Y2ScAlO6 (space group P4/mmm, tetragonal) / MACE-MPA-0 (machine-learned potential) / volume per atom: 11.6 Å^3/atom
InCo (space group Pm-3m, cubic) / PBEsol / magnetic moment: 0.17 μB per atom
lead metaantimonate (space group P-31m, trigonal) / r²SCAN / total (electronic + ionic) dielectric constant: 16.1
BiSbSe2Te, 2D sheet, uniaxial strain of +1% parallel to the shortest primitive vector / PBE+D3(BJ) / electron affinity (EA): 4.71 eV
CaSrTi2O6 (space group P4/mmm) / PBEsol / volume per atom: 11.6 Å^3/atom
Cd7Sn (space group P4/mmm), +4.5% shear strain between [001] and [100] / MACE-MPA-0 (machine-learned potential) / strain energy E_s: -0.359 meV per atom / tangential stress: -0.102 GPa
Ga5AlSb6 (space group P3m1, trigonal), -0.75% biaxial strain parallel to (11-20) / PET-OMAD-S+D3(BJ) (machine-learned potential) / strain energy E_s: 0.986 meV per atom / average in-plane stress (tensile positive): -0.777 GPa
tungsten triselenide (space group P6/mmm, hexagonal) / PBE / volume per atom: 32.8 Å^3/atom
boron nitride (space group Fmm2, orthorhombic), uniaxial strain ∥ [010]: -1% / LDA / strain energy E_s: 0.213 meV per atom / uniaxial stress (tension positive): -0.328 GPa / directionally averaged hole effective mass (harmonic mean): 0.893 mₑ
wurtzite SiGe / LDA / lowest zone-center optical phonon frequency (negative if imaginary): 66.07 cm^-1
Ag2CrTa6O18 (space group C2/m, monoclinic) / r²SCAN / magnetic moment: 0.07 μB per atom
AuNi (space group P4/nmm, tetragonal) / PBEsol / magnetic moment: 0.22 μB per atom
KSrBr3 (space group P4/mbm) / HSE06@PBE / calculated min. direct gap: 5.047 eV
AgAl (space group P-6m2, hexagonal), +2.4% (0001) biaxial strain, out-of-plane dimension fixed / PBE / electronic DOS in a window of about ±0.2 eV centered on the Fermi energy: 0.272 states/eV per atom / average Fermi velocity: 9.903 10⁵ m/s / strain energy E_s: 11.84 meV per atom / average in-plane stress (tensile positive): 4.199 GPa
wurtzite gallium phosphide, +1% biaxial strain parallel to (0001) / PBEsol / strain energy E_s: 2.499 meV per atom / average in-plane stress (tensile positive): 1.893 GPa
CPb3 (space group P-4m2, tetragonal), +3% (001) biaxial strain, out-of-plane dimension fixed / PBEsol / average distance from each atom to its closest neighbor: 2.571 angstrom / minimum first-shell distance around C: 2.297 angstrom / longest C–neighbour distance in the first coordination sphere: 2.297 angstrom